Computed values

Calculations on Au2CSe (P-1) with r2SCAN+rVV10 yield a density of 11.11 g/cm³, a decomposition energy (negative if stable) of 55 meV per atom, an energy of cohesion of 4.50 eV/atom and a DOS at the Fermi level of 0.17 per eV per atom.
With r2SCAN, we obtain for InMg3Sr (Pmma) a density of 3.31 g/cm³, a decomposition energy (negative if stable) of 3 meV per atom, an energy of cohesion of 2.12 eV/atom and a DOS at the Fermi level of 0.34 per eV per atom.
Calculations on SnSi3 (C2) with r2SCAN yield a density of 3.51 g/cm³, a decomposition energy (negative if stable) of 48 meV per atom and an energy of cohesion of 4.27 eV/atom.
With r2SCAN, we obtain for WNa4Se4S (P21) a density of 3.60 g/cm³, a decomposition energy (negative if stable) of 43 meV per atom and an energy of cohesion of 3.50 eV/atom.
With r2SCAN+U, we obtain for ScNiCaO4 (P21) a density of 4.52 g/cm³ and a decomposition energy (negative if stable) of 90 meV per atom.
With r2SCAN, we obtain for UScGdO6 (Pmmn) a density of 8.24 g/cm³, a decomposition energy (negative if stable) of 29 meV per atom and an energy of cohesion of 7.01 eV/atom.
Calculations on FeWSi (F-43m) with PBEsol yield a density of 10.71 g/cm³, a decomposition energy (negative if stable) of 71 meV per atom and a DOS at the Fermi level of 0.02 per eV per atom.
Calculations on FeIn2Si (P21/m) with r2SCAN yield a density of 7.03 g/cm³, an energy of cohesion of 3.63 eV/atom and a DOS at the Fermi level of 0.31 per eV per atom.
With r2SCAN+rVV10, we obtain for Cd2MgAs2 (P42/nmc) a density of 5.37 g/cm³, a decomposition energy (negative if stable) of 36 meV per atom and an energy of cohesion of 2.45 eV/atom.
Calculations on In2SiS5 (Cmc21) with r2SCAN+rVV10 yield a density of 3.58 g/cm³, a decomposition energy (negative if stable) of 55 meV per atom and an energy of cohesion of 3.90 eV/atom.
Calculations on Be3Sb2P4 (P2221) with r2SCAN+rVV10 yield a density of 3.72 g/cm³, a decomposition energy (negative if stable) of 88 meV per atom, an energy of cohesion of 3.70 eV/atom and a DOS at the Fermi level of 0.02 per eV per atom.
Calculations on MgMn2Zn (F-43m) with r2SCAN yield a density of 5.39 g/cm³, a decomposition energy (negative if stable) of 40 meV per atom, an energy of cohesion of 2.45 eV/atom and a DOS at the Fermi level of 0.47 per eV per atom.
With r2SCAN, we obtain for Mo3BN5 (Pbam) a density of 6.91 g/cm³, a decomposition energy (negative if stable) of 215 meV per atom, an energy of cohesion of 5.75 eV/atom and a DOS at the Fermi level of 0.29 per eV per atom.
With r2SCAN, we obtain for FeCoLi4S4 (I-4) a density of 2.69 g/cm³, a decomposition energy (negative if stable) of 100 meV per atom and an energy of cohesion of 3.78 eV/atom.
Calculations on Ga3CuO5 (P21/m) with r2SCAN yield a density of 6.15 g/cm³, a decomposition energy (negative if stable) of 31 meV per atom and an energy of cohesion of 4.76 eV/atom.
Calculations on ZnScN (P4/nmm) with r2SCAN yield a density of 5.60 g/cm³, a decomposition energy (negative if stable) of 28 meV per atom, an energy of cohesion of 4.85 eV/atom and a DOS at the Fermi level of 0.09 per eV per atom.
Calculations on AlAu6P3 (P-3m1) with r2SCAN+rVV10 yield a density of 12.61 g/cm³, a decomposition energy (negative if stable) of 238 meV per atom, an energy of cohesion of 3.68 eV/atom and a DOS at the Fermi level of 0.33 per eV per atom.
Calculations on W4LaN5 (P4/mmm) with r2SCAN yield a density of 12.59 g/cm³, an energy of cohesion of 6.82 eV/atom and a DOS at the Fermi level of 0.204 per eV per atom.
Calculations on VSnO3F (C2/c) with r2SCAN+rVV10 yield a density of 5.50 g/cm³, a decomposition energy (negative if stable) of 84 meV per atom and an energy of cohesion of 5.37 eV/atom.
Calculations on PtBiNdO6 (P-31c) (no spin) with r2SCAN+rVV10 yield a density of 8.45 g/cm³.
Calculations on Mn7C (P4/mmm) with r2SCAN yield a density of 6.14 g/cm³, a decomposition energy (negative if stable) of 29 meV per atom, an energy of cohesion of 3.80 eV/atom and a DOS at the Fermi level of 0.54 per eV per atom.
Calculations on Bi2IrO5 (P21/c) with r2SCAN+rVV10 yield a density of 11.08 g/cm³, a decomposition energy (negative if stable) of 96 meV per atom, an energy of cohesion of 4.49 eV/atom and a DOS at the Fermi level of 0.30 per eV per atom.
Calculations on CoWO7Se (Pmn21) with r2SCAN+U+rVV10 yield a density of 5.68 g/cm³ and a decomposition energy (negative if stable) of 29 meV per atom.
With r2SCAN+U, we obtain for GaInNi2O5 (P63/mmc) a density of 6.52 g/cm³ and a decomposition energy (negative if stable) of 167 meV per atom.